an O vacancy with added N near the interface of amorphous SiO2 on amorphous InGaZnO4, 3.1 Å into the amorphous InGaZnO4 from interface 2 | HISS (remark: one site in one model; a lower structure may be missing; the passivant doesn't stay bonded at the defect; includes a wider rearrangement of the stack; an unsure charge correction; its depth differs with its charge; not checked against measurements) | passivation reaction energy at the midgap Fermi level of amorphous InGaZnO₄, chemical potential set by N₂ molecules (negative if exothermic): -0.03 eV | DFT reaction energy of NH₃ passivation with 3/2 H₂ by-product, EF at mid-gap in amorphous InGaZnO₄ (negative values exothermic): 1.20 eV
near-interfacial V_O defect with one N atom added, a-HfO₂ on a-InGaZn₄O₇, 2.7 Å into the amorphous InGaZn4O7 from interface 1 | HISS (remark: one site in one model; includes a wider rearrangement of the stack; a lower state of another sort isn't counted; a lower structure may be missing; the passivant doesn't stay bonded at the defect; an unsure charge correction; its depth differs with its charge; not checked against measurements) | passivation reaction energy at the midgap Fermi level of amorphous InGaZn₄O₇, chemical potential set by N₂ molecules (negative if exothermic): -0.69 eV | DFT reaction energy of NH₃ passivation with 3/2 H₂ by-product, EF at mid-gap in amorphous InGaZn₄O₇ (negative values exothermic): 0.53 eV
near-interfacial V_O defect with one N atom added, a-Al₂O₃ on a-InGa₃Zn₂O₈, 0.7 Å into the amorphous Al2O3 from interface 1 | HISS (remark: one site in one model; a lower state of another sort isn't counted; a lower structure may be missing; includes a wider rearrangement of the stack; an unsure charge correction; not checked against measurements) | passivation reaction energy at the midgap Fermi level of amorphous InGa₃Zn₂O₈, chemical potential set by N₂ molecules (negative if exothermic): 3.06 eV
near-interfacial V_O defect with one N atom added, a-Al₂O₃ on a-InGaZnO₄, 2.0 Å into the amorphous Al2O3 from interface 2 | hybrid DFT (HSE06) (remark: one site in one model; a lower structure may be missing; the passivant doesn't stay bonded at the defect; includes a wider rearrangement of the stack; an unsure charge correction; its depth differs with its charge; not checked against measurements) | passivation reaction energy at the midgap Fermi level of amorphous InGaZnO₄, chemical potential set by N₂ molecules (negative if exothermic): 3.04 eV | DFT reaction energy of NH₃ passivation with 3/2 H₂ by-product, EF at mid-gap in amorphous InGaZnO₄ (negative values exothermic): 4.16 eV